Calculated properties

| Crystal | Space group | System | Functional | Remark | Result |
|---|---|---|---|---|---|
| intermetallic WCo4Cu | F-43m | - | v2-sregTM | - | mean density of states in a window of roughly ±0.4 eV centred on EF 1.222 states/eV per atom |
| CaCuAuSn2 | P2/m | 1 + 1 superlattice | HSE06 | - | mean density of states in a window of roughly ±0.4 eV centred on EF 0.313 states/eV per atom |
| BaSrRuNbO6 | F-43m | 1 + 1 superlattice | SCAN | - | mean density of states in a window of roughly ±0.4 eV centred on EF 0.432 states/eV per atom; maximum spin magnetic moment on a single atom 0.000 μB |
| MoCoRhAl3 | P4/mmm | 1 + 1 superlattice | PBEsol | - | mean density of states in a window of roughly ±0.4 eV centred on EF 0.666 states/eV per atom |
| MnCo2Al4 | P4/mmm | - | PBEsol | not the ground state | mean density of states in a window of roughly ±0.4 eV centred on EF 0.644 states/eV per atom; spin polarization P close to the Fermi level -36.18 %; maximum spin magnetic moment on a single atom 1.558 μB; magnetocrystalline anisotropy energy (positive for an easy axis) 0.023 meV per atom; E_MCA/V (easy axis positive) 0.283 MJ/m³; mL (most magnetic element) 0.036 μB |
| ZrNbMo2Si2 (zirconium niobium molybdenum silicide) | Pmn21 | - | HISS | - | mean density of states in a window of roughly ±0.4 eV centred on EF 0.418 states/eV per atom |
| ordered ZrTe0.5Se0.5 | Pmc21 | - | r2SCAN | - | mean density of states in a window of roughly ±0.4 eV centred on EF 0.395 states/eV per atom |
| intermetallic Y3PtZn2 | P4/mmm | - | v2-sregTM | - | mean density of states in a window of roughly ±0.4 eV centred on EF 0.653 states/eV per atom |
| intermetallic Zr4MnFe3 | P4/mmm | - | BEEF-vdW | doubtful: the average over energy may be far from the value at the Fermi level itself, and can even change the other way | mean density of states in a window of roughly ±0.4 eV centred on EF 0.709 states/eV per atom |
| Ta2Nb5V5 | P2/c | 2 + 2 superlattice | r2SCAN | - | mean density of states in a window of roughly ±0.4 eV centred on EF 1.321 states/eV per atom |
| FeB-type ZrGe | - | - | r2SCAN | - | mean density of states in a window of roughly ±0.4 eV centred on EF 0.299 states/eV per atom |
| WC2 | R-3m | - | vdW-DF3-opt1 | - | mean density of states in a window of roughly ±0.4 eV centred on EF 0.289 states/eV per atom |
| intermetallic La2FeRuAl6 | P4/mmm | superlattice period 1 + 1 | r2SCAN | - | mean density of states in a window of roughly ±0.4 eV centred on EF 0.318 states/eV per atom |
| TaHfTe2Se2 | Cm | - | vdW-DF3-opt1 | - | mean density of states in a window of roughly ±0.4 eV centred on EF 0.473 states/eV per atom |
| TiMo | Pmmm | 1 + 1 superlattice | LDA | - | mean density of states in a window of roughly ±0.4 eV centred on EF 1.256 states/eV per atom |
| ZrIr2Si (zirconium iridium silicide) | Cmcm | - | r2SCAN | - | mean density of states in a window of roughly ±0.4 eV centred on EF 0.543 states/eV per atom |
| intermetallic Zr2Sc2Co3Ga | P4mm | superlattice period 2 + 2 | r2SCAN | - | mean density of states in a window of roughly ±0.4 eV centred on EF 0.398 states/eV per atom; spin polarization P close to the Fermi level 47.41 %; maximum spin magnetic moment on a single atom 1.403 μB |
| TaZrSeTe3 | P3m1 | - | LDA | - | mean density of states in a window of roughly ±0.4 eV centred on EF 0.464 states/eV per atom |
| intermetallic Fe2CoNi4W | P4/mmm | superlattice period 2 + 2 | GAM | - | mean density of states in a window of roughly ±0.4 eV centred on EF 0.983 states/eV per atom; spin polarization P close to the Fermi level -43.87 %; maximum spin magnetic moment on a single atom 2.993 μB |
| L10 IrV | P4/mmm | - | vdW-DF-C09 | - | mean density of states in a window of roughly ±0.4 eV centred on EF 1.081 states/eV per atom |
| intermetallic Mg4NiPdAl2 | P-6m2 | superlattice period 1 + 1 | BLYP | - | mean density of states in a window of roughly ±0.4 eV centred on EF 0.340 states/eV per atom |
| intermetallic SrLaCo | Cmcm | - | HSE06 | - | mean density of states in a window of roughly ±0.4 eV centred on EF 0.742 states/eV per atom |
| anti-CdI2-type Ta2C | - | - | PBEsol | - | mean density of states in a window of roughly ±0.4 eV centred on EF 0.288 states/eV per atom; GH 149.2 GPa; Young's modulus (Voigt–Reuss–Hill average) 378.6 GPa; stiffness matrix element C11 495.9 GPa; stiffness matrix element C12 169.4 GPa; stiffness matrix element C13 151.4 GPa |
| MnNiSeS | Pmm2 | 3 + 3 superlattice | r2SCAN+rVV10 | doubtful: differences from other cells or methods may come from unequal k-meshes, smearings or other settings | mean density of states in a window of roughly ±0.4 eV centred on EF 0.646 states/eV per atom |